{"compound": "tetragonal Ru-Pt-Pd compound RuPt4Pd3", "space_group": "I4/mmm", "system": "point defect C_i^{×}, 32-atom simulation cell", "method": "HSEsol", "DOS within ~0.4 eV of EF [states/eV per atom]": 0.968}
{"compound": "monoclinic Au-Ag-Sn compound Au3Ag2Sn2", "space_group": "C2/m", "system": "point defect Mg_Ag, substitution level 1/8", "method": "r²SCAN", "DOS within ~0.4 eV of EF [states/eV per atom]": 0.308}
{"compound": "hexagonal palladium gold oxide PdAuO2", "space_group": "P63/mmc", "system": "point defect Ga_Au, substitution level 1/8", "method": "PBEsol", "DOS within ~0.4 eV of EF [states/eV per atom]": 0.560}
{"compound": "tetragonal iridium nickel gallium silicide Ir2Ni4GaSi", "space_group": "P-4m2", "system": "point defect In_Si, substitution level 1/4", "method": "r²SCAN", "DOS within ~0.4 eV of EF [states/eV per atom]": 0.723, "spin polarization P close to the Fermi level [%]": -49.58, "total spin moment ms of the cell [Bohr magnetons]": 11.1, "maximum local spin moment [Bohr magnetons]": 0.882}
{"compound": "tetragonal Zr-Au-Zn compound Zr2AuZn", "space_group": "I4/mmm", "system": "point defect Mg_Zn, substitution level 1/8", "method": "PBEsol", "DOS within ~0.4 eV of EF [states/eV per atom]": 0.922}
{"compound": "hexagonal hafnium gallium tin nitride Hf4GaSnN2", "space_group": "P-6m2", "system": "point defect Hf_Ga^{×}, 32-atom simulation cell", "method": "HSE06", "DOS within ~0.4 eV of EF [states/eV per atom]": 0.316}
{"compound": "cubic Ta-Mn compound Ta3Mn", "space_group": "Pm-3n", "method": "PBEsol", "DOS within ~0.4 eV of EF [states/eV per atom]": 1.060}
{"compound": "Sr3MgAg8", "space_group": "Cm", "system": "neutral Sr interstitial, 36-atom cell", "method": "HSEsol", "remark": "doubtful: a label or description may not fit the structure that was computed", "DOS within ~0.4 eV of EF [states/eV per atom]": 0.418}
{"compound": "triclinic Ti-Ga compound TiGa", "space_group": "P-1", "system": "point defect Ga_i^{×}, 32-atom simulation cell", "method": "PBEsol", "remark": "doubtful: it relaxed to a cell whose proportions differ from the given one's by over 8%", "DOS within ~0.4 eV of EF [states/eV per atom]": 0.708}
{"compound": "hexagonal zirconium niobium nitride ZrNb2N3", "space_group": "P-6m2", "system": "point defect O_N (site 1 of 3), substitution level 1/24", "method": "PBEsol", "DOS within ~0.4 eV of EF [states/eV per atom]": 0.301}
{"compound": "Y3ZrAs4", "space_group": "Cmmm", "system": "P substituting for As (next to 4 Y and 2 Zr), 1 in 16", "method": "r²SCAN+SOC", "DOS within ~0.4 eV of EF [states/eV per atom]": 0.248}
{"compound": "orthorhombic gadolinium palladium germanide GdPd2Ge2", "space_group": "Fmmm", "method": "PBEsol", "DOS within ~0.4 eV of EF [states/eV per atom]": 0.760, "spin polarization P close to the Fermi level [%]": -32.48, "Hill-averaged shear modulus GH [GPa]": 39.75, "Hill-averaged Young's modulus [GPa]": 107.6, "maximum local spin moment [Bohr magnetons]": 7.010, "Poisson's ratio νH in the Hill approximation": 0.354}
{"compound": "monoclinic copper germanide Cu5Ge", "space_group": "C2/m", "system": "point defect Ge_Cu^{×} (site 2 of 3), 36-atom simulation cell", "method": "HSE06", "DOS within ~0.4 eV of EF [states/eV per atom]": 0.221}
{"compound": "α-Ta2C", "space_group": "P-3m1", "method": "HSE06", "DOS within ~0.4 eV of EF [states/eV per atom]": 0.207}
{"compound": "RuPd5GeSi2", "space_group": "Amm2", "system": "neutral Si vacancy, 36-atom cell", "method": "PBEsol", "DOS within ~0.4 eV of EF [states/eV per atom]": 0.514}
{"compound": "orthorhombic tantalum platinum silicide TaPt2Si3", "space_group": "Pmc21", "method": "HSE06", "DOS within ~0.4 eV of EF [states/eV per atom]": 0.233}